Calculated properties

americium phosphide [Fm-3m, No. 225], (001) face, 16.8 Å film / PBEsol+SOC / γ$_{surf}$ 0.98 J/m2
Y$_4$Pd$_2$Ag [R-3m, No. 166], (10-11) face, 8.4 Å film / PET-OMat-S (machine-learned potential) / γ$_{surf}$ 0.73 J/m2
Y$_3$Au$_2$Zn [P4/mmm, No. 123], (110) face, 5.0 Å film / DFT-r2SCAN / γ$_{surf}$ 1.12 J/m2
CoPt$_2$Ni$_2$Si$_4$ [P3m1, No. 156], (11-20) face, 7.8 Å film / DFT-r2SCAN / γ$_{surf}$ 1.64 J/m2